First-principles data

Task: estimate the phonons at Γ and the response to a field (r2SCAN+rVV10) result for GaCuTeSe in Cc (temperature: 600, bands: hse06, carriers: holes, doping: 19).
Answer: zero-frequency dielectric constant ε(0) given to AMSET 12.8 and effective polar phonon frequency in energy units 27 meV